Computed values

compound  space group  case  theory  remark  result
WMoSi4  C2/m, no. 12  -  DFT (PBEsol)  -  density of states within about 0.2 eV of the Fermi level 0.082 states/eV per atom
Zr2N  P4_2/mnm, no. 136  (100) facet, 8.1 Å film  DFT-LDA  -  density of states within about 0.2 eV of the Fermi level 1.040 states/eV per atom
HfZr2N3  I4/mmm, no. 139  -  rev-vdW-DF2  -  density of states within about 0.2 eV of the Fermi level 0.302 states/eV per atom
LaNiSi2  Cmcm  (001) surface, 8.2 Å film  DFT (PBE)  -  density of states within about 0.2 eV of the Fermi level 0.622 states/eV per atom
MgNiTe4  P2_1/c, no. 14  (001) facet, 13.4 Å film  DFT (PBEsol)  -  density of states within about 0.2 eV of the Fermi level 0.456 states/eV per atom
Ta3B2  -  thin film exposing the (100) face, about 9 Å thick  DFT-LDA  -  density of states within about 0.2 eV of the Fermi level 0.532 states/eV per atom
Nb  Im-3m  (110) surface, 9.2 Å film  DFT-LDA  -  density of states within about 0.2 eV of the Fermi level 1.221 states/eV per atom
Fe4Co  C2/m, no. 12  -  DFT-LDA  doubtful  density of states within about 0.2 eV of the Fermi level 1.593 states/eV per atom
AuAg3  R-3m, no. 166  (11-20) facet, 8.6 Å film  DFT-LDA  doubtful  density of states within about 0.2 eV of the Fermi level 0.254 states/eV per atom
ThRhSi3  I4mm  -  r²SCAN+SOC  -  density of states within about 0.2 eV of the Fermi level 0.311 states/eV per atom
NaCoOTe  R3m, no. 160  (11-20) facet, 6.5 Å film  r2SCAN meta-GGA  doubtful: the cells may differ in a second way, such as a distortion that only some of them made, so their differences needn't come from the stated change  density of states within about 0.2 eV of the Fermi level 0.284 states/eV per atom; spin polarisation near the Fermi level -21.32 %; largest spin moment on one atom 2.289 μB
PdNiSi2  P2_1/m, no. 11  (010) facet, 10.2 Å film  r2SCAN meta-GGA  -  density of states within about 0.2 eV of the Fermi level 0.352 states/eV per atom